First-principles data

formula & system & theory & remark & IR intensity per cell with the field normal to the surface [km/mol] \\
\hline
α-cristobalite SiO$_2$(101) slab bearing 4.9 single silanols (≡Si-OH) per square nanometer of surface & band of the skeletal bend at N bonded to two C and Hf (mixed with the skeletal bend at Hf bonded to N and four O; one mode per cell) at the reacting site before the step O-Hf(NEtMe)(OH)2* + H2O → O-Hf(OH)3* + HNEtMe (earlier: Hf(NEtMe)4 binds at O-H and loses NEtMe as HNEtMe, then H2O replaces the grafted group's NEtMe with OH, releasing HNEtMe (twice)), cell area 1.6 nm² & DFT (PBEsol) & not checked against measurements & 21 \\
Si(110) with adsorbed H covering the rest of the surface & band of the Si-H stretch of SiH bonded to three Si (the higher in wavenumber of 2 such; 3 modes per cell) at the reacting site after the step GaCl3(g) → GaCl2* + Cl* (at two bonded surface atoms (bare Si and bare Si)), cell area 1.3 nm² & DFT (PBEsol) & not checked against measurements; the product may have lower forms & 8.0 \\